sulfur at a Σ = 17 (410)[001] symmetrical tilt boundary in an fcc copper bicrystal, one solute atom per 0.79 nm² by RPBE (remark: only its sign in r2SCAN was checked against measurements) → Rice-Wang change in work of separation per solute atom, solute left in its as-cleaved position (negative if embrittling) -1.55 eV
O at the Σ13 (31-40)[0001] symmetric tilt grain boundary in hcp Ru, one solute atom per 0.83 nm² by RPBE (remark: only its sign in r2SCAN was checked against measurements; the host has moments that may be an artifact) → Rice-Wang change in work of separation per solute atom, solute at its most stable site on either fracture surface (negative if embrittling) -2.40 eV
N solute at the Σ9(221)[1-10] STGB in bcc Mo, one solute atom per 0.89 nm² by DFT-r2SCAN (remark: only its sign was checked against measurements) → Rice-Wang change in work of separation per solute atom, solute at its most stable site on either fracture surface (negative if embrittling) -0.02 eV, areal change in separation energy caused by the solute, for the most favorable site on either fracture surface 0.00 J m-2
interstitial boron at the Σ3 (111)[1-10] symmetric tilt GB in NiAl (CsCl structure type), one solute atom per 0.57 nm² by DFT-r2SCAN (remark: not checked against measurements) → Rice-Wang change in work of separation per solute atom, solute at its most stable site on either fracture surface (negative if embrittling) -1.09 eV, areal change in separation energy caused by the solute, for the most favorable site on either fracture surface -0.31 J m-2, solute segregation energy to the free surface of NiAl, interstitial bulk reference, most favourable site on either fracture surface (negative favours segregation) -2.60 eV
Mg-for-Al substitution at the Σ5 (310)[001] symmetric tilt grain boundary in RuAl of CsCl type, one solute atom per 0.84 nm² by DFT-r2SCAN (remark: not checked against measurements) → Rice-Wang change in work of separation per solute atom, solute left in its as-cleaved position (negative if embrittling) -0.20 eV, change in work of separation per unit area (solute left in its as-cleaved position) -0.04 J m-2, surface binding energy of the solute with respect to a substitutional site in bulk RuAl, solute left in place on cleavage, negative for binding -1.26 eV
C at a Si site of the [001] Σ5 (210) symmetric tilt grain boundary in C1 (CaF2-type) NiSi$_{2}$, one solute atom per 1.30 nm² by DFT-PBEsol (remark: not checked against measurements; the cut leaves faces that lie above the crystal's plain ones) → Rice-Wang change in work of separation per solute atom, solute left in its as-cleaved position (negative if embrittling) 1.02 eV